C4H8N2O3 in P2_1, monoclinic, at a pressure of 1 GPa by rVV10 → calculated E_g^dir 4.297 eV
ordered ZnS0.5Se0.25Te0.25 in P3m1, trigonal, uniaxial [0001] strain of +1% by r2SCAN meta-GGA → calculated E_g^dir 0.706 eV